Simulation summary

According to GGA-PBEsol, the band of the O-H stretch of hydrogen-bonded OH bonded to Ge (the higher in wavenumber of 2 such; one mode per cell) at the reacting site before the step Ge-O-H* + Hf(NMe2)4 → Ge-O-Hf(NMe2)3* + HNMe2 (earlier: GeCl4 binds at O-H and loses Cl as HCl, then H2O replaces the grafted group's Cl with OH, releasing HCl (three times)) on (101)-oriented alpha-cristobalite SiO$_{2}$ with 4.9 Q3 Si-OH surface sites per nm² (1.6 nm² surface cell) (remark: not checked against measurements; rough, from few k-points) has an absolute IR intensity A per cell (E ∥ surface, both directions summed) of 1600 km/mol.